Computed values

- TaSnSe2S2, sheet: SevenNet-0 (machine-learned potential) ΔE_mix vs. isostructural 2D TaSnS4 and 2D TaSnSe4 -10.90 meV atom⁻¹